Simulation summary

When VCo₃Ni₄ (No. 139) is calculated with r2SCAN meta-GGA, the crystallographic density D_x is 8.85 g/cm³, the E_hull (compound itself excluded from the hull) is 90 meV per atom, the atomisation energy per atom is 4.72 eV/atom and the Fermi-level density of states is 0.67 per eV per atom. When Fe3CoBe16Si4 (P-43m) is calculated with r2SCAN meta-GGA, the crystallographic density D_x is 4.06 g/cm³, the E_hull (compound itself excluded from the hull) is 10 meV per atom, the atomisation energy per atom is 4.25 eV/atom and the Fermi-level density of states is 0.19 per eV per atom.